## GaSb [P4/mmm]
DFT-LDA results
volume: 22.9 Å³ per atom

## CuO8Zn7 [No. 38]
GGA-PBEsol results
volume: 11.7 Å³ per atom

## LaNdBi2 [R-3m], -1.5% biaxial strain in the (0001) plane
PET-OMat-S (machine-learned potential) results
volume: 35.3 Å³ per atom

## ordered Ti0.5Zr0.5O2 [No. 123]
GGA-PBEsol results
volume: 10.0 Å³ per atom